Crystal & Functional & Result \\
\hline
Se impurity on the Si site surrounded by 6 Ti and 1 Si (site 20) in the amorphous layer of an a-Ti$_{0.50}$(Si,Ge)0.50/Si$_{0.5}$Ge$_{0.5}$ contact (wide sample 9) & PET-MAD (a learned potential, unrelaxed) & segregation energy relative to the bulk -2.27 eV \\
B_Ge in the amorphous layer of the a-Ti$_{0.50}$(Si,Ge)0.50/Si$_{0.5}$Ge$_{0.5}$ contact (sample 3, site 3, neighbors: 5 Ti + 2 Ge) & r²SCAN (our DFT code, on VASP's structure) & segregation energy relative to the bulk 0.128 eV; change in n-type Schottky barrier height -0.0279 eV \\